DFT results

gamma-FeSi₂ by HSEsol -> calculated E_g 0.00 eV; vs experiment: FeSi2 (β, Cmce): band gap 0.85 eV (direct, approximate)
Cu₂MgSe₂ (P3̄m1) by PBEsol -> Debye temperature (elastic) 300.2 K
BaMgAsF (P4/nmm) by PET-MAD-S 1.6 (machine-learned potential) -> mean atomic volume 23.1 Å³/atom
P2Sb2S3 (R-3m) by r2SCAN+D3(BJ) -> heat of formation 0.14 eV per atom
HfAu2 (P6/mmm), on the lattice of HfCu2 by N12 (remark: without LO-TO splitting) -> highest phonon wavenumber at q = 0 (without LO–TO splitting) 277 1/cm
BiCrO3 (R3c) by MACE-MPA-0 (machine-learned potential) (remark: without LO-TO splitting) -> highest phonon wavenumber at q = 0 (without LO–TO splitting) 690 1/cm
SnLi₂RbCsSe₄ (P2) by HSE06 -> mean distance between the tin site and the 4 closest atoms 2.517 angstrom
Zn₂FeY₃ (P4/mmm) by PBEsol -> heat of formation -0.17 eV per atom